NdDyMg2 intermetallic (#123) / r2SCAN meta-GGA / cell volume per atom 28.3 Å^3/atom